We ran GGA-PBEsol on RbKSc2S4 (P-6m2) and found that its formation energy is -1.81 eV per atom.
When SrMgOTe (P63mc, #186) is calculated with GGA-PBEsol, the formation energy is -1.91 eV per atom.
When Zr2TiAu (P42/mmc, #131) is calculated with MS-B86bl (remark: doubtful: it includes the strain energy of another functional's geometry), the formation energy is -0.39 eV per atom.
We ran HSE on CaLaPdAu (F-43m, #216) and found that its formation energy is -0.81 eV per atom.
When CrB-type VB (Cmcm) is calculated with RPA@r²SCAN, the formation energy is -0.84 eV per atom. Measurements on it find a formation enthalpy of -138.49 kJ/mol, or -0.71768 eV/atom (298 K).
We ran GGA-PBEsol on BaSr2Ga3 (P-1, #2) and found that its formation energy is -0.41 eV per atom.
We ran HSE on Ga2Al2B3P7 (Imm2) and found that its formation energy is -0.36 eV per atom.
We ran DFT-LDA on Sr2Ir3Au (R-3m) (remark: doubtful: it includes the strain energy of another functional's geometry) and found that its formation energy is -0.30 eV per atom.
We ran GGA-PBEsol on AgPSe (Pnma, #62) and found that its formation energy is -0.03 eV per atom.
We ran RPA@r²SCAN on Ti2Tl (I4/mmm, #139) and found that its formation energy is -0.04 eV per atom.
We ran HSE on Na2SrAsF (P4/mmm, #123) and found that its formation energy is -1.66 eV per atom.
When Al2Ga2PAs3 (Pmm2) is calculated with PET-OMat-S (machine-learned potential), the formation energy is -0.43 eV per atom.
We ran r²SCAN on Ag3Rh (P63/mmc) and found that its formation energy is 0.22 eV per atom.
We ran DFT-LDA on Nb3Ru2Cu (P4/mmm, #123) (remark: doubtful: it includes the strain energy of another functional's geometry) and found that its formation energy is -0.04 eV per atom.
When Tl2BaCd2O4 (C2/m, #12) is calculated with GGA-PBEsol, the formation energy is -1.15 eV per atom.
We ran vdW-DF-cx on Ta2Nb2CN3 (Pmm2, #25) and found that its formation energy is -1.29 eV per atom.
When BaTlO6I (P312, #149) is calculated with PBEsol+D3, the formation energy is -1.17 eV per atom.
When Ta2Ru (P-3m1, #164) is calculated with r²SCAN, the formation energy is -0.33 eV per atom.
When Ti3MgN2 (P63/mmc) is calculated with SG4, the formation energy is -1.29 eV per atom.
We ran MS1 on ZrInGa2 (I-4m2, #119) and found that its formation energy is -0.48 eV per atom.
When MgCdPt2In2 (P-4m2) is calculated with GGA-PBEsol, the formation energy is -0.46 eV per atom.
When Y5Si2O12 (C2/m, #12) is calculated with HSE, the formation energy is -3.30 eV per atom.
We ran r²SCAN on Ca2GeSiN4 (I-4, #82) and found that its formation energy is -1.11 eV per atom.
We ran MS-PBEl on Cu3TiS2Te2 (Cmm2, #35) (remark: doubtful: it includes the strain energy of another functional's geometry) and found that its formation energy is -0.46 eV per atom.
We ran PBEsol+D3(BJ) on CsKAgAs (Ama2, #40) and found that its formation energy is -0.36 eV per atom.
We ran HSE on Ce3SnO8 (Pm-3m) and found that its formation energy is -3.02 eV per atom.
When Zn2Pt5Cu (I4/mmm, #139) is calculated with r²SCAN+SOC, the formation energy is -0.36 eV per atom.
When Nb3VO10 (Pm) is calculated with DFT-LDA (remark: doubtful: it includes the strain energy of another functional's geometry), the formation energy is -2.79 eV per atom.
When NbWO4 (Cmmm, #65) is calculated with r²SCAN, the formation energy is -2.35 eV per atom.
When Au2ZnSnSTe3 (Cm) is calculated with optB88-vdW, the formation energy is -0.19 eV per atom.
We ran PET-OMAD-S (machine-learned potential) on La2Ga3C (Imm2, #44) and found that its formation energy is -0.29 eV per atom.
We ran PET-OMat-S (machine-learned potential) on TiZr5 (C2/m, #12) and found that its formation energy is 0.09 eV per atom.